Task: estimate the DFT (r2SCAN) result for La3Zn2Sb3O14 [R-3m].
Answer: volume 13.1 Å³ per atom